When strontium zinc fluoride (SrZnF4) (Cmc21, orthorhombic) is calculated with r2SCAN+rVV10, the lowest optical vibration is 67 cm⁻¹, the highest vibration at Γ, with the longitudinal shift is 509 cm⁻¹, the total width of the hyperbolic ranges is 335 cm⁻¹ and the lowest polar vibration is 67 cm⁻¹. We ran r2SCAN on gadolinium zirconium oxide (Gd2ZrO5) (C2/c, monoclinic) and found that its lowest optical vibration is 63 cm⁻¹. We ran r2SCAN+U+rVV10 on Ge2MoO6 (C2/c, monoclinic) and found that its lowest optical vibration is 76 cm⁻¹. We ran r2SCAN+U+rVV10 on Li7W5O16 (P1) and found that its lowest optical vibration is 66 cm⁻¹. We ran r2SCAN+rVV10 on dysprosium gallium oxide (Dy3GaO6) (Cmc21, orthorhombic) and found that its lowest optical vibration is 76 cm⁻¹, its highest vibration at Γ, with the longitudinal shift is 690 cm⁻¹, its total width of the hyperbolic ranges is 275 cm⁻¹ and its lowest polar vibration is 115 cm⁻¹. We ran r2SCAN on calcium indium nitride (Ca3InN3) (P63/m, hexagonal) and found that its lowest optical vibration is 71 cm⁻¹ and its width of negative permittivity between 770 and 1250 cm⁻¹ is 0 cm⁻¹. When dysprosium magnesium titanium oxide (Dy2MgTiO6) (P21/c, monoclinic) is calculated with r2SCAN+rVV10, the lowest optical vibration is 85 cm⁻¹, the highest vibration at Γ, with the longitudinal shift is 716 cm⁻¹, the total width of the hyperbolic ranges is 306 cm⁻¹ and the lowest polar vibration is 108 cm⁻¹. We ran r2SCAN+U on double perovskite MoMnBa2O6 and found that its lowest optical vibration is 89 cm⁻¹. We ran r2SCAN+U on sodium vanadium oxide (NaV2O4) (C2/c, monoclinic) and found that its lowest optical vibration is 89 cm⁻¹.